crystal  system  method  remark  result
the gas-phase dissociative ionization e⁻ + InCl3(PH3) → InCl3⁺ + PH3 + 2 e⁻  -  PBE0-D3(BJ)//ωB97X-D3(BJ)  not checked against measurements  Eth (thermochemical, 0 K) 11.56 eV
ZnMe2 adsorbed on Ru(0001), with a quarter layer of O in hcp hollows (2×2)  intact molecule, surface coverage 0.99 nm^-2  r2SCAN+rVV10  at best metastable, as a reacted form is lower in r2SCAN+rVV10  shortest adsorbate–surface Zn–Ru distance 2.83 Å; largest change in d(Zn–C) from the free to the adsorbed molecule 0.037 Å; largest change in d(C–H) from the free to the adsorbed molecule 0.032 Å